Simulation summary

crystal & system & functional & remark & ⁶⁹Ga isotropic hyperfine coupling [MHz] & dipolar hyperfine coupling T(⁶⁹Ga) (A∥ = A$_{iso}$ + 2T) [MHz] \\
\hline
monoclinic Ga$_{2}$O$_{3}$ & Zn–Li complex ($\mathrm{Zn_{Ga}}$–$\mathrm{Li_{i}}$), charge +1, spin 1/2, on the Ga site with 4 O at a mean 1.84 Å, about C1 symmetry, nucleus: Ga with 6 O at 1.92 to 2.08 Å, 2.01 Å from the atom with the most spin & HSE06 & the isotropic part lacks core polarization & -49.5 & -0.19 \\